First-principles data

Compound  Symmetry  Case  Functional  Remark  Result
C6N4  P21/c  at 0.5 GPa  rVV10  -  lowest q = 0 optical phonon frequency ν_opt (minus sign if imaginary) 44.99 cm^-1
rhombohedral Al7As3P2Sb2  No. 160  -  DFT (PBEsol)  -  lowest q = 0 optical phonon frequency ν_opt (minus sign if imaginary) 35.41 cm^-1
triclinic AsGa2InNP  No. 1  -  PET-MAD-S 1.6 (machine-learned potential)  -  modulus of rigidity (Hill average) 48.91 GPa; Hill Young's modulus EH 123.6 GPa; ω_max(Γ) of the simulation cell 554.9 cm^-1; energy relative to the composition-weighted average of Ga3NPAs and In3NPAs in their Cm forms 42.99 meV atom⁻¹; Poisson's ratio from the Hill-averaged bulk and shear moduli 0.264; empirically predicted hardness HV 7.386 GPa
tetragonal zinc tin oxide (Zn2SnO4)  No. 121  -  PET-OMat-S (machine-learned potential)  -  lowest q = 0 optical phonon frequency ν_opt (minus sign if imaginary) 129.5 cm^-1
hexagonal barium zinc germanide (BaZnGe)  No. 187  -  r2SCAN meta-GGA  -  heat of formation -0.59 eV/atom
cubic AsIrTe  No. 198  -  r2SCAN meta-GGA  doubtful: two programs disagree under PBEsol  heat of formation -0.52 eV/atom
CuS  P63mc  -  r2SCAN meta-GGA  -  average DOS within approximately ±0.4 eV of the Fermi level 0.772 states/eV per atom
SnGe3  P3m1  -1% uniaxial strain along [11-20]  HSE06 hybrid DFT  -  calculated band gap 0.00 eV
trigonal magnesium tin selenide (MgSnSe2)  No. 164  -  PET-OMAD-S (machine-learned potential)  -  mean atomic volume 23.7 Å³/atom
rhombohedral zirconium platinum tin silicide (Zr2Pt2SnSi)  No. 160  on the lattice of Zr2Pt2GeSi  HSE06 hybrid DFT  -  calculated direct gap Eg,dir 1.920 eV
hexagonal lanthanum silver copper silicide (La2AgCuSi2)  No. 187  -  DFT-LDA  -  heat of formation -0.58 eV/atom
YGaF6  Fm-3m  -  DFT (PBEsol)  -  mean atomic volume 16.6 Å³/atom